Lu-Ru-Al compound Lu3Ru2Al (P4/mmm) by GGA-PBEsol -> density of states within about 0.4 eV of the Fermi level 0.540 states/eV per atom
CmO2 (Fm-3m), Ta substituting for Cm, 1 in 8 by LDA+U (remark: doubtful) -> density of states within about 0.4 eV of the Fermi level 0.464 states/eV per atom, spin polarisation near the Fermi level 99.19 %
NpSi3 (neptunium silicide) (P4/mmm) by HSE -> density of states within about 0.4 eV of the Fermi level 0.432 states/eV per atom, largest spin moment on one atom 3.079 μB
W-Fe-Ni compound WFe2Ni (P4/mmm), point defect Co(Fe), 1 in 16 by r2SCAN+rVV10 (remark: doubtful) -> density of states within about 0.4 eV of the Fermi level 0.647 states/eV per atom, spin polarisation near the Fermi level -15.42 %, net spin moment of the cell 14.98 μB, largest spin moment on one atom 1.941 μB
PuRuB4 (plutonium ruthenium boride) (Cmmm), point defect W(Pu), 1 in 4 by HSE (remark: not the ground state) -> density of states within about 0.4 eV of the Fermi level 0.200 states/eV per atom, spin polarisation near the Fermi level -11.33 %, net spin moment of the cell 13.59 μB, largest spin moment on one atom 4.302 μB
MgScNb2N4 (magnesium scandium niobium nitride) (P2/m) by MS-PBEl -> density of states within about 0.4 eV of the Fermi level 0.339 states/eV per atom
V-Au-Cu compound VAu6Cu (Pmmm), point defect Zn(Cu), 1 in 4 by HSE -> density of states within about 0.4 eV of the Fermi level 0.319 states/eV per atom, net spin moment of the cell 0.000 μB, largest spin moment on one atom 2.623 μB
Ge1 In4 S3 (Pmmn) by r²SCAN -> density of states within about 0.4 eV of the Fermi level 0.225 states/eV per atom
W-Mo-Ir-Cu compound W5MoIr5Cu (Pm), neutral point defect V(W) (site 1 of 5), 24-atom cell by SOGGA -> density of states within about 0.4 eV of the Fermi level 0.741 states/eV per atom
UOs3B2 (uranium osmium boride) (P6/mmm), neutral point defect V(Os), 36-atom cell by GGA-PBEsol (remark: doubtful) -> density of states within about 0.4 eV of the Fermi level 0.815 states/eV per atom, net spin moment of the cell 6.655 μB, largest spin moment on one atom 1.129 μB
V-Mn-Al compound V4MnAl (P4/mmm), point defect Nb(V) (next to 4 Al, 1 Mn and 9 V), 1 in 16 by HSE -> density of states within about 0.4 eV of the Fermi level 0.713 states/eV per atom
ordered AlAs0.5Sb0.5 (R-3m), neutral point defect H(i), 28-atom cell by HSE -> density of states within about 0.4 eV of the Fermi level 0.282 states/eV per atom